DFT results

| Compound | Case | Functional | Remark | E_HOMO − E_vac (atom side) [eV] | LUMO energy referenced to vacuum at the atom-bearing face [eV] |
|---|---|---|---|---|---|
| single Cu atom on defective monolayer h-BN (free-standing, single N vacancy) | at the site where it settles coming from above, 71 atoms per repeat unit of the sheet | r²SCAN+rVV10 | - | -4.42 | -2.38 |
| isolated Rh atom on defective free-standing ML 1T-SnS2 (one V_S, upper S sublayer) | at the site where it settles coming from above, 47 atoms per repeat unit of the sheet | HSE06+rVV10 on r²SCAN+rVV10 geometries | - | -6.61 | -5.50 |
| Y adatom on free-standing h-BN monolayer containing a four-atom nanopore (one N and its three nearest neighbours) with O in place of its 6 rim atoms | initial adsorption site, periodic layer of 68 atoms per supercell | HSE06+rVV10 on r²SCAN+rVV10 geometries | - | -2.46 | -1.46 |
| isolated Pd atom on substrate-free 1T-HfSe2 single layer with a cross-layer Se vacancy pair on nearest-neighbour top and bottom sites | initial adsorption site, periodic layer of 46 atoms per supercell | r²SCAN+rVV10 | - | -4.86 | -4.74 |
| one In atom on free-standing monolayer 1H-MoS2 with one Mo vacancy | where it lands, in a periodic sheet of 80 atoms | r²SCAN+rVV10 | - | -5.51 | -5.18 |
| isolated Cu atom on defective free-standing ML 1T-ZrS2 (one V_S, upper S sublayer) | at the site where it settles coming from above, 47 atoms per repeat unit of the sheet | HSE06+rVV10 on r²SCAN+rVV10 geometries | the spin state depends on the k-mesh | -5.23 | -4.94 |
| single Bi atom on unsupported 1H-phase MoSe2 monolayer with one Mo atom removed | initial adsorption site, periodic layer of 80 atoms per supercell | r²SCAN+rVV10 | - | -4.86 | -4.34 |
| lone rhenium (Re) atom on free-standing monolayer hexagonal BN with a single B vacancy whose 3 surrounding atoms are O-substituted | initial adsorption site, periodic layer of 71 atoms per supercell | r²SCAN+rVV10 | - | -4.25 | -2.54 |